Calculated properties

formula	space group	system	functional	remark	result	measured
trigonal K2PtSi2	P-3m1	-	HSE06	doubtful: the step to a band edge, which was taken from another method's bands, may not hold here	calculated band gap 0.15 eV	-
rhombohedral SiGe	R-3m	-	GFN1-xTB (tight binding)	-	volume 23.0 Å³ per atom	-
monoclinic Ca2GeO4	P21/c	-	LAK	doubtful: it includes the strain energy of another functional's geometry	formation energy -2.80 eV per atom	-
orthorhombic BaSrRu2O6	Imm2	-	SevenNet-0 (machine-learned potential)	-	lowest optical phonon at the zone centre (negative if imaginary) 47.26 cm⁻¹	-
hexagonal Y2ScAlO6	P-6m2	+1% biaxial strain in the (0001) plane	r2SCAN	without LO-TO splitting	highest zone-center phonon frequency 861 cm⁻¹	-
smithsonite (ZnCO3)	-	-	PBE	-	lattice constant a 4.715 Å; lattice constant c 15.28 Å; density 4.248 g/cm³; mean distance to the nearest neighbour 1.465 Å; shortest distance from Zn to its first shell of neighbours 2.145 Å; longest distance from Zn to its first shell of neighbours 2.145 Å	a = 4.66, c = 14.99 Å (smithsonite), density = 4.4 g/cm³ (hexagonal, 293 K)
trigonal Hf2GeO6	P-3m1	-	MACE-MPA-0 (machine-learned potential)	-	elastic constant C44 180.8 GPa; Poisson's ratio (Hill average) 0.320; longitudinal speed of sound in a polycrystal 6.191 km/s; transverse speed of sound in a polycrystal 3.185 km/s; elastic Debye temperature 487.0 K	-
NiCoSi4	R-3m	-	PBE	-	density of states within about 0.2 eV of the Fermi level 0.188 states/eV per atom	-
hexagonal InS	P-6m2	-	r2SCAN+rVV10	-	energy relative to the P63/mmc structure 0.18 meV/atom	-
trigonal LiSbTe2	P-3m1	-	MACE-MPA-0 (machine-learned potential)	-	volume 28.7 Å³ per atom	-
CrB-type YSi	Cmcm	-	PBE	-	formation energy -0.86 eV per atom	formation enthalpy = -0.698 eV/atom (298 K)
CsAlH4	Pnma	-	PBE	doubtful	volume 20.0 Å³ per atom	-